We ran RPBE at r2SCAN's lattice on a Si atom occupying a Ge lattice site next to a vacancy on the O sublattice in rutile GeO₂ (0 charge state, C_2v configuration) and found that its minimum Si-O bond distance at the defect site is 1.682 Å. When a Si atom occupying an Y lattice site next to a vacancy on the O sublattice in cubic Y₂O₃ (space group Ia3̄) (C1 geometry, q = -3) is calculated with PBEsol at r2SCAN's lattice, the length of the defect's Si-O bond is 1.781 Å.